First-principles data

LiSc3O4 (space group I4/mmm), (105) facet | r2SCAN | surface formation energy: 1.5 J m-2
SrPd2Pt3 (space group P6/mmm), neutral Pd vacancy | r2SCAN | M_tot(with vacancy) − M_tot(pristine): 0.00 μ_B
K5AgPb3I12 (space group Pm) | r2SCAN | bulk modulus: 5 GPa
LaTa3O9 (space group Pnma) | r2SCAN | energy to create one oxygen vacancy on a crystal facet: 5.17 eV